Simulation summary

[DFT-r2SCAN] ordered CaSe₀.₂₅S₀.₇₅ (P2/c, monoclinic): rms displacement along one axis at 298 K (Ca) = 0.091 Å, rms displacement along one axis at 298 K (Se) = 0.085 Å, rms displacement along one axis at 298 K (S) = 0.088 Å
[DFT-r2SCAN] Hf₂Pt₂AlBi (I4̄2d, tetragonal): largest longitudinal e = 0.04 C/m², largest longitudinal d = 0.3 pC/N, largest shear d = 1.0 pC/N, size of hydrostatic d = 0.0 pC/N, largest longitudinal g = 1.6 mV m/N, largest thickness coupling k2 = 0.0 %
[HSE06 + spin-orbit coupling] lithium orthothioborate (Pnma, orthorhombic), holes: Seebeck coefficient at 900 K (doping 1e+18 per cm³) = 778 μV/K, Seebeck coefficient at 900 K (doping 1e+19 per cm³) = 580 μV/K, Seebeck coefficient at 900 K (doping 1e+20 per cm³) = 382 μV/K, Seebeck coefficient at 900 K (doping 1e+21 per cm³) = 187 μV/K
[r2SCAN + spin-orbit coupling] ZnGaAsS (R3m, rhombohedral), n-type conduction: Seebeck coefficient at 600 K (doping 1e+18 per cm³) = -332 μV/K, Seebeck coefficient at 600 K (doping 1e+19 per cm³) = -155 μV/K, Seebeck coefficient at 600 K (doping 1e+20 per cm³) = -81 μV/K
[r2SCAN+rVV10] ordered Cs₀.₅Li₀.₅Cl (P4/nmm, tetragonal) (remark: without LO-TO splitting): highest zone-center phonon = 387 cm-1
[DFT-r2SCAN] Na₃ErV₂O₈ (P2₁/c, monoclinic): percent change of axes for 1 percent of volume (a) = 0.43, percent change of axes for 1 percent of volume (b) = 0.13, percent change of axes for 1 percent of volume (c) = 0.33
[DFT-r2SCAN] rutile-type magnesium dihydride: strongest infrared line = 564 cm-1, strongest infrared line's intensity = 2059 km/mol, total infrared intensity = 5717 km/mol, highest polar longitudinal frequency = 1427 cm-1
[DFT-r2SCAN] HfNiGe (F4̄3m, cubic): electronic permittivity = 17.7, ionic permittivity = 4.43, refractive index = 4.20, birefringence = 0.000, reflectance below the gap = 0.379, electronic polarisability = 9.96 Å³ per formula unit